First-principles data

SCC-DFTB (tight binding) run on hcp Ag (space group P63/mmc), (0001) surface, 18.8 Å film finished: surface energy = 1.07 J/m²; vs expt.: Ag (Fm-3m): mean surface energy 1.14 J/m² (crystal-vapor)
DFT (PBEsol) run on β-trisilicon tetranitride, (0001) facet, 5.8 Å thick finished: ionization energy = 6.22 eV
DFT (PBE) run on gallite (copper thiogallate), (110) facet, 7.6 Å thick finished: surface energy = 0.42 J/m²
DFT (PBEsol) run on Sn3CGe2 (space group No. 156), (11-20) facet, 4.1 Å thick finished: surface energy = 0.51 J/m²